Calculated properties

Calculations on Mn in an interstitial position (Mn_i) in zinc-blende aluminum arsenide (space group F-43m) with r²SCAN yield a distance from the Mn atom to its nearest neighbour, As (charge +2) of 2.50 Å, a distance from the Mn atom to its nearest neighbour, As (charge +1) of 2.44 Å and a distance from the Mn atom to its nearest neighbour, As (charge 0) of 2.48 Å.